Relaxed structures from a DFT study of C on As's site at the Al core of the 90° Shockley partial in AlAs (F-43m)

They can include metastable forms and reference structures, such as a clean host or a free molecule. Learned potentials proposed many of the starting structures, and made any amorphous part.

The defect in the dipole's cell (Al288As287C, charge -1), relaxed in r2SCAN:
576
Lattice="19.6482 -19.728 0.0167 22.0094 19.728 -0.0284 0 0 16.0645" pbc="T T T"
Al 18.005 -12.734 0.008
As 10.989 -10.265 0.015
As 17.981 -10.268 0.012
As 24.907 -10.256 0.004
Al 27.219 -9.451 0.006
Al 20.306 -9.448 0.013
As 20.346 -6.986 0.021
As 27.234 -7 0.019
Al 22.671 -6.157 0.022
Al 29.545 -6.203 0.037
Al 8.625 -6.112 0.014
Al 15.718 -6.142 0.01
As 15.847 -3.682 0.01
As 22.802 -3.695 0.026
As 29.603 -3.744 0.033
As 8.551 -3.635 0.009
Al 3.821 -2.869 0.004
Al 18.215 -2.866 0.024
Al 25.135 -2.865 0.027
As 3.504 -0.412 0.02
As 18.559 -0.422 0.014
Al 20.895 0.418 0.021
Al 7.981 0.501 0.035
As 21.177 2.872 0.016
Al 23.517 3.704 0.02
Al 16.613 3.755 -0.006
As 30.646 6.127 0.014
As 16.738 6.192 0.019
As 23.631 6.168 0.012
Al 19.036 6.999 0.011
Al 25.966 6.982 0.015
Al 32.987 6.966 -0.006
As 12.152 9.439 0.008
As 19.06 9.452 0.008
As 26.002 9.453 0.001
Al 14.465 10.199 0.016
Al 21.361 10.283 -0.001
Al 28.331 10.28 0.006
As 14.448 12.63 0.034
As 21.323 12.745 -0.012
As 28.312 12.757 -0.011
Al 16.723 13.485 -0.019
Al 23.63 13.568 -0.016
Al 30.633 3.64 0.061
Al 31.931 -3.028 0.166
Al 13.974 0.637 0.307
As 32.484 -0.62 0.553
Al 11.671 0.65 1.472
As 34.78 -0.624 1.688
As 10.959 2.977 1.847
As 12.259 -3.559 1.873
Al 6.553 3.774 1.93
Al 8.746 6.985 1.937
As 16.98 -16.846 2.002
Al 19.291 -16.017 2.006
As 19.18 -13.557 2.012
As 26.085 -13.516 1.985
Al 14.472 -12.765 2.016
Al 21.492 -12.733 2.011
As 14.475 -10.275 2.014
As 21.461 -10.274 2.018
As 28.349 -10.296 1.999
Al 30.648 -9.498 2.027
Al 9.827 -9.407 2.029
Al 16.813 -9.446 2.022
Al 23.771 -9.442 2.018
As 30.633 -7.068 2.042
As 16.857 -6.972 2.032
As 23.804 -6.986 2.026
As 9.844 -6.904 2.019
Al 19.201 -6.156 2.031
Al 26.118 -6.162 2.029
Al 12.191 -6.053 1.959
As 5.043 -3.667 2.017
As 19.336 -3.693 2.042
As 26.227 -3.705 2.035
Al 35.14 -3.05 1.981
Al 21.687 -2.859 2.037
Al 7.365 -2.784 2.046
Al 14.706 -2.812 2.005
As 22.037 -0.409 2.025
As 28.855 -0.443 2.028
Al 4.669 0.437 2.028
Al 24.419 0.411 2.009
Al 39.316 0.423 1.964
As 4.282 2.883 1.971
As 17.724 2.876 2.004
As 24.689 2.87 2.016
Al 34.173 3.568 1.999
Al 20.04 3.704 2.019
Al 27.067 3.657 2.033
Al 13.233 3.8 1.974
As 27.14 6.138 2.015
As 34.149 6.077 1.99
As 13.295 6.238 2.012
As 20.168 6.164 2.018
Al 29.487 6.949 2.041
Al 15.6 6.993 2.027
Al 22.482 6.995 2.018
As 15.613 9.433 2.035
As 29.514 9.444 2.012
As 22.519 9.461 2.008
Al 17.905 10.261 2.016
Al 24.837 10.287 2.006
As 17.865 12.714 2.009
As 24.813 12.756 1.994
Al 20.152 13.555 1.995
Al 27.134 13.591 1.998
As 20.038 16.013 1.976
Al 22.322 16.854 1.972
As 22.01 19.311 1.95
Al 32.948 -6.35 2.073
Al 28.548 -2.897 2.057
As 15.268 -0.42 2.097
As 7.054 -0.329 2.132
Al 17.539 0.417 2.058
As 31.748 2.8 2.088
As 32.918 -3.951 2.156
Al 31.147 0.389 2.309
As 11.802 -0.387 3.736
Al 11.194 -2.758 3.946
As 38.092 -0.414 3.906
Al 35.617 0.342 3.874
Al 9.883 3.806 3.918
As 20.467 -16.845 4.006
Al 22.77 -16.014 4.001
As 15.669 -13.581 4.019
As 22.649 -13.559 4.015
Al 17.997 -12.748 4.019
Al 24.947 -12.724 4.01
As 10.99 -10.283 4.028
As 17.98 -10.28 4.025
As 24.909 -10.273 4.022
Al 20.307 -9.454 4.027
Al 27.217 -9.467 4.012
Al 13.311 -9.402 4.015
As 20.35 -6.992 4.034
As 27.223 -7.021 4.032
As 13.333 -6.904 4.002
Al 22.675 -6.157 4.037
Al 29.525 -6.216 4.048
Al 15.696 -6.121 4.039
Al 8.68 -6.015 4.027
As 36.271 -3.756 4.032
As 22.809 -3.698 4.041
As 8.712 -3.493 4.027
Al 3.791 -2.871 4.008
Al 18.184 -2.85 4.044
As 3.451 -0.417 3.975
As 25.488 -0.418 4.046
Al 1.125 0.426 3.973
As 35.422 2.815 3.986
As 14.314 2.871 3.977
As 21.185 2.874 4.023
As 7.587 3.021 3.98
Al 16.613 3.691 4.021
Al 23.527 3.699 4.023
Al 37.762 3.671 3.976
As 16.719 6.148 4.031
As 9.869 6.242 3.965
As 23.642 6.168 4.019
Al 32.985 6.942 4.01
Al 12.166 7.03 4.014
Al 19.022 6.974 4.025
Al 25.976 6.99 4.018
As 19.052 9.431 4.019
As 12.153 9.463 4.026
As 26.019 9.468 4.009
Al 14.468 10.221 4.049
Al 21.353 10.269 4.015
Al 28.351 10.308 4.013
As 21.314 12.731 4.002
As 28.36 12.801 3.999
Al 16.711 13.52 4.021
Al 23.618 13.558 3.997
As 23.5 16.018 3.98
Al 18.865 16.871 3.97
As 29.559 -3.786 4.073
As 15.796 -3.652 4.057
Al 31.839 -2.961 4.132
Al 25.142 -2.864 4.057
As 32.28 -0.621 4.11
As 18.559 -0.408 4.107
Al 14.097 0.403 4.074
Al 20.905 0.418 4.051
As 28.21 2.828 4.061
Al 30.614 3.592 4.124
As 30.647 6.093 4.064
As 14.445 12.649 4.077
Al 27.875 0.354 4.155
Al 8.07 0.626 4.243
Al 10.369 0.63 5.413
Al 39.282 0.412 5.914
As 10.975 2.962 5.943
As 22 19.318 5.945
As 16.964 -16.853 6.012
Al 19.286 -16.025 6.016
As 19.176 -13.563 6.027
As 26.077 -13.514 6.035
Al 14.492 -12.737 6.026
Al 21.491 -12.741 6.027
As 14.479 -10.252 6.024
As 21.46 -10.28 6.035
As 28.349 -10.265 6.028
Al 30.655 -9.473 6.047
Al 9.824 -9.416 6.033
Al 16.818 -9.443 6.031
Al 23.772 -9.448 6.034
As 16.86 -6.977 6.036
As 23.803 -6.992 6.044
As 9.838 -6.917 6.029
Al 19.2 -6.16 6.039
Al 26.12 -6.175 6.047
Al 12.182 -6.059 6.032
As 5.006 -3.707 6.007
As 19.328 -3.701 6.044
As 12.238 -3.568 6.043
Al 21.674 -2.868 6.042
Al 35.127 -2.905 6.037
Al 7.314 -2.814 6.007
As 34.877 -0.454 6.028
As 6.741 -0.414 6.036
Al 4.474 0.425 6.019
Al 24.336 0.419 6.034
As 4.234 2.883 6.009
As 17.728 2.865 6.038
As 24.659 2.877 6.04
Al 34.233 3.633 6.031
Al 13.266 3.74 5.993
Al 20.048 3.689 6.034
Al 27.028 3.691 6.044
Al 6.501 3.773 6.006
As 34.182 6.122 6.016
As 13.292 6.188 6.013
As 20.166 6.152 6.032
As 27.122 6.162 6.034
Al 8.729 7.024 5.984
Al 15.596 6.977 6.039
Al 22.481 6.982 6.027
As 22.515 9.446 6.02
As 29.507 9.45 6.025
Al 17.906 10.246 6.027
Al 24.832 10.269 6.016
As 17.872 12.694 6.016
As 24.798 12.734 6.003
Al 20.151 13.557 6.006
Al 27.116 13.561 5.998
As 20.033 16.018 5.98
Al 22.317 16.858 5.982
As 30.645 -7.039 6.057
Al 32.945 -6.259 6.096
As 32.909 -3.832 6.147
As 26.232 -3.724 6.06
Al 14.654 -2.79 6.083
Al 28.527 -2.811 6.067
As 29.109 -0.457 6.087
As 22.001 -0.419 6.056
Al 17.36 0.42 6.103
As 31.9 2.76 6.134
Al 29.471 6.962 6.05
As 15.61 9.421 6.053
As 14.97 -0.345 6.227
Al 32.452 0.316 6.291
As 10.224 -0.374 7.72
Al 27.782 0.365 7.912
Al 36.012 0.407 7.941
As 20.456 -16.849 8.032
Al 22.757 -16.016 8.037
As 15.682 -13.552 8.035
As 22.647 -13.56 8.04
Al 18.007 -12.733 8.037
Al 24.941 -12.709 8.041
As 10.983 -10.279 8.045
As 17.98 -10.269 8.041
As 24.911 -10.262 8.047
Al 20.305 -9.451 8.041
Al 13.31 -9.418 8.039
As 20.34 -6.99 8.05
As 13.347 -6.929 8.034
Al 22.663 -6.162 8.047
Al 8.608 -6.135 8.035
Al 15.707 -6.144 8.048
As 36.287 -3.795 8.013
As 8.522 -3.671 8.025
Al 3.801 -2.88 8.017
Al 25.103 -2.865 8.039
Al 10.836 -2.76 7.955
As 3.411 -0.429 8.039
As 25.417 -0.417 8.047
As 38.315 -0.433 7.992
Al 1.082 0.419 8.013
Al 7.932 0.435 7.966
As 28.183 2.831 8.043
As 35.48 2.839 8.034
As 7.649 2.892 7.988
As 14.385 3.015 8.034
Al 23.505 3.699 8.048
Al 37.795 3.711 8.006
Al 9.899 3.797 7.984
As 9.863 6.228 7.993
As 16.747 6.195 8.05
As 23.624 6.163 8.042
Al 32.973 6.947 8.019
Al 12.171 7.003 8.021
Al 19.044 6.998 8.042
Al 25.958 6.978 8.042
As 12.157 9.438 8.025
As 19.063 9.45 8.038
As 25.994 9.447 8.031
Al 21.362 10.277 8.027
Al 28.324 10.265 8.032
As 21.319 12.737 8.014
As 28.298 12.737 8.014
Al 16.722 13.492 8.024
Al 23.623 13.558 8.009
As 23.506 16.018 7.992
Al 18.888 16.83 8.004
Al 27.226 -9.471 8.052
As 27.236 -7.018 8.057
Al 29.539 -6.205 8.065
As 29.589 -3.757 8.069
As 15.829 -3.684 8.056
As 22.779 -3.705 8.055
Al 18.197 -2.87 8.058
As 18.525 -0.424 8.078
Al 20.861 0.418 8.051
As 21.162 2.87 8.057
Al 30.591 3.576 8.09
Al 16.672 3.755 8.05
As 30.638 6.082 8.053
Al 14.46 10.231 8.058
As 14.433 12.672 8.088
Al 31.901 -3.028 8.22
Al 13.943 0.623 8.319
As 32.41 -0.617 8.685
Al 11.615 0.711 9.429
As 34.727 -0.612 9.76
As 16.991 -16.84 10.033
Al 19.298 -16.011 10.038
As 19.181 -13.554 10.043
As 26.091 -13.543 10.041
Al 14.469 -12.765 10.044
Al 21.491 -12.733 10.045
As 14.47 -10.276 10.045
As 21.456 -10.276 10.049
As 9.84 -6.908 10.044
Al 12.174 -6.015 10.014
As 5.009 -3.698 10.039
As 12.217 -3.494 9.956
Al 35.143 -3.034 10.024
As 28.759 -0.46 9.993
As 6.925 -0.417 10.027
Al 4.552 0.428 10.021
Al 24.292 0.429 10.037
Al 39.362 0.435 10.002
As 4.282 2.881 10.033
As 10.952 3.004 10.039
Al 34.182 3.575 10.031
Al 6.566 3.746 10.001
Al 13.231 3.82 10.017
As 34.14 6.08 10.024
Al 8.755 6.959 10.041
Al 22.474 6.986 10.05
As 29.512 9.44 10.041
As 22.512 9.451 10.04
Al 17.909 10.252 10.048
Al 24.829 10.275 10.037
As 17.873 12.702 10.039
As 24.799 12.741 10.023
Al 20.159 13.543 10.028
Al 27.118 13.564 10.022
As 20.051 16.001 10.009
Al 22.331 16.845 10.004
As 22.03 19.304 10.012
As 28.354 -10.32 10.06
Al 16.81 -9.45 10.052
Al 30.657 -9.521 10.053
Al 9.825 -9.41 10.055
Al 23.766 -9.448 10.052
As 30.643 -7.093 10.056
As 16.851 -6.979 10.064
As 23.792 -6.994 10.055
Al 32.937 -6.308 10.14
Al 19.193 -6.165 10.06
Al 26.105 -6.181 10.053
As 19.318 -3.703 10.073
As 26.188 -3.724 10.052
Al 7.336 -2.872 10.061
Al 21.661 -2.867 10.061
Al 28.498 -2.92 10.06
Al 14.682 -2.814 10.051
As 21.951 -0.414 10.073
Al 17.474 0.413 10.12
As 17.706 2.868 10.084
As 24.661 2.878 10.058
Al 20.028 3.693 10.071
Al 27.038 3.678 10.051
As 20.161 6.153 10.055
As 27.126 6.153 10.053
As 13.291 6.252 10.055
Al 29.479 6.944 10.062
Al 15.601 6.994 10.055
As 15.614 9.433 10.061
As 15.169 -0.411 10.171
As 31.745 2.764 10.151
As 32.892 -3.878 10.255
Al 31.02 0.385 10.431
As 38.139 -0.421 11.93
As 11.454 -0.198 11.862
Al 35.746 0.41 11.856
As 20.463 -16.849 12.045
Al 22.757 -16.016 12.046
As 15.677 -13.563 12.047
Al 18.004 -12.74 12.05
Al 13.31 -9.399 12.045
As 13.332 -6.9 12.031
As 8.691 -3.522 12.05
Al 3.795 -2.889 12.045
Al 11.124 -2.676 12.027
As 3.472 -0.429 12.037
Al 1.143 0.425 12.028
Al 27.687 0.403 11.979
As 35.456 2.857 12.014
Al 37.795 3.699 12.003
Al 32.982 6.955 12.039
As 26.013 9.471 12.045
Al 21.35 10.259 12.049
Al 28.346 10.305 12.041
As 21.317 12.72 12.036
As 28.35 12.796 12.029
Al 23.62 13.548 12.032
As 23.505 16.01 12.016
Al 18.884 16.851 12
As 22.641 -13.564 12.052
Al 24.941 -12.742 12.055
As 10.987 -10.274 12.06
As 17.98 -10.277 12.055
As 24.893 -10.294 12.057
Al 20.304 -9.456 12.057
Al 27.2 -9.498 12.054
As 27.188 -7.061 12.061
As 20.344 -6.996 12.063
Al 29.503 -6.335 12.063
Al 22.663 -6.164 12.062
Al 15.698 -6.124 12.072
Al 8.675 -6.043 12.054
As 29.48 -3.92 12.05
As 36.29 -3.774 12.051
As 15.794 -3.658 12.089
As 22.781 -3.707 12.066
Al 18.18 -2.86 12.081
Al 25.103 -2.88 12.059
As 25.373 -0.422 12.054
Al 20.868 0.419 12.106
Al 13.944 0.458 12.105
Al 7.582 0.655 12.054
As 28.195 2.838 12.08
As 14.206 2.909 12.075
As 21.176 2.871 12.072
As 7.742 3.028 12.059
Al 16.546 3.683 12.086
Al 23.513 3.708 12.062
As 9.89 6.132 12.055
As 16.703 6.135 12.063
As 30.64 6.105 12.096
As 23.633 6.174 12.058
Al 12.155 7.021 12.074
Al 19.01 6.961 12.061
Al 25.967 6.996 12.054
As 19.048 9.418 12.053
As 12.148 9.452 12.062
Al 14.466 10.199 12.078
As 14.453 12.631 12.104
Al 16.723 13.499 12.051
As 18.525 -0.415 12.152
Al 30.614 3.613 12.151
Al 31.7 -3.052 12.254
Al 10.143 3.676 12.319
As 31.173 -0.632 12.76
As 28.892 -0.613 13.853
As 34.843 -0.481 13.888
Al 10.979 1.107 13.908
As 16.968 -16.849 14.043
As 14.489 -10.246 14.05
As 5.017 -3.699 14.049
Al 7.34 -2.864 14.038
Al 35.129 -2.945 14.037
Al 4.549 0.43 14.048
Al 39.306 0.421 13.955
As 4.251 2.879 14.037
C 11.009 3.042 14.011
Al 12.911 3.676 14.044
As 34.195 6.16 14.044
Al 8.755 7.009 14.034
As 17.876 12.676 14.047
As 24.804 12.74 14.041
Al 20.155 13.547 14.038
Al 27.124 13.564 14.037
As 20.046 16.012 14.013
Al 22.33 16.853 14.019
As 22.02 19.314 13.991
Al 19.287 -16.023 14.052
As 19.17 -13.563 14.061
As 26.094 -13.534 14.061
Al 14.509 -12.723 14.057
Al 21.483 -12.742 14.062
As 21.448 -10.284 14.067
As 28.347 -10.278 14.063
Al 23.758 -9.457 14.063
Al 30.653 -9.491 14.089
Al 9.826 -9.409 14.069
Al 16.826 -9.44 14.064
As 30.642 -7.059 14.094
As 16.869 -6.977 14.066
As 23.779 -7.005 14.072
As 9.839 -6.909 14.066
Al 32.949 -6.305 14.119
Al 19.208 -6.162 14.073
Al 26.094 -6.211 14.073
Al 12.183 -6.058 14.056
As 26.16 -3.76 14.075
As 19.339 -3.705 14.076
As 12.244 -3.557 14.051
Al 28.475 -3.034 14.056
Al 21.682 -2.869 14.081
Al 14.66 -2.784 14.11
As 6.907 -0.414 14.086
As 22.014 -0.42 14.091
Al 17.326 0.423 14.133
Al 24.34 0.434 14.081
As 17.707 2.863 14.073
As 24.661 2.886 14.073
Al 6.522 3.746 14.068
Al 20.032 3.69 14.073
Al 27.023 3.697 14.067
Al 34.272 3.688 14.059
As 13.254 6.135 14.057
As 20.159 6.152 14.069
As 27.123 6.167 14.066
Al 15.562 6.93 14.072
Al 22.475 6.985 14.066
Al 29.468 6.982 14.08
As 15.6 9.379 14.077
As 22.515 9.45 14.058
As 29.506 9.466 14.057
Al 17.895 10.223 14.058
Al 24.833 10.273 14.054
As 32.916 -3.872 14.171
As 14.91 -0.331 14.229
As 31.941 2.831 14.16
Al 32.613 0.438 14.401
Al 10.101 3.687 15.691
As 10.267 -0.331 15.773
Al 35.959 0.385 15.876
As 13.364 -6.942 16.045
As 36.288 -3.797 16.026
Al 10.881 -2.76 15.965
As 25.556 -0.417 16.023
As 38.275 -0.433 15.989
Al 1.134 0.421 16.046
Al 27.95 0.412 16.023
As 35.474 2.828 16.049
As 7.756 2.942 16.003
As 28.236 2.861 16.048
As 14.31 3.032 16
Al 37.793 3.702 16.038
As 9.887 6.143 16
Al 12.156 7.005 16.049
As 23.52 16.031 16.032
Al 18.887 16.831 16.023
As 20.455 -16.852 16.06
Al 22.752 -16.02 16.066
As 15.68 -13.557 16.069
As 22.646 -13.561 16.066
Al 24.938 -12.704 16.055
Al 13.322 -9.423 16.065
